Computed values

[DFT-HSE06] c-In₂O₃, F at an interstitial site, charge 0, spin 1/2, about C1 symmetry, nucleus: In with 6 O at 2.12 to 2.27 Å, 2.27 Å from the atom with the most spin (remark: the isotropic part lacks core polarization): ¹¹⁵In isotropic hyperfine constant = -59.5 MHz, ¹¹⁵In dipolar hyperfine coupling T (A∥ = A_iso + 2T) = -2.03 MHz
[DD-PBE0 on HSE06 geometries] InGaZnO₄ (#10), N at an interstitial site, Ga and Zn ordered in rows, charge +1, spin 1, about Cs symmetry, nucleus: In with 5 O at 2.09 to 2.26 Å and 1 N at 2.26 Å, 2.26 Å from the atom with the most spin, mean of 2 alike (remark: this charge is never the stable one; the isotropic part lacks core polarization): ¹¹⁵In isotropic hyperfine constant = 51.6 MHz, ¹¹⁵In dipolar hyperfine coupling T (A∥ = A_iso + 2T) = 12.8 MHz